DFT results

Calculations on RhPtO₄ (I4₁md) with r2SCAN yield a d_NN(Rh–O) of 1.96 angstrom and a d_NN(Pt–O) of 1.97 angstrom. With r2SCAN, we obtain for CaRh4B4 (P42/n) an ε_2^inter(3 eV) of 14 and an ε_2^inter(5 eV) of 8.0.